[RPBE at r2SCAN's lattice] cubic scandia, aluminum incorporated on the scandium sublattice, -1 charge state, C1 symmetry, close to S6: average distance between the defect Al atom and 5 neighboring O atoms = 1.964 Å